DFT results

Compound & Symmetry & System & Functional & Average distance between the defect Si and its 3 neighbouring Ga atoms in a supercell of 64 lattice sites sampled at a single k-point [Å] & net spin magnetic moment [Bohr magnetons] \\
\hline
zinc-blende GaAs & F-43m & Si on As's site next to a vacancy of Ga, charge -2, C3v symmetry & DFT (r2SCAN) & 2.397 & 0 \\